Simulation summary

Sc2N (Fd-3m) / DFT (r2SCAN) / bulk modulus B 112 GPa
V<sub>4</sub>Sr<sub>4</sub>O<sub>11</sub> (#65) / DFT (r2SCAN) / bulk modulus B 155 GPa
bismuth magnesium titanate (R3, rhombohedral) / DFT (r2SCAN) / bulk modulus B 99 GPa
Al<sub>2</sub>Cu<sub>3</sub>Sc (#164) / DFT (r2SCAN) / bulk modulus B 110 GPa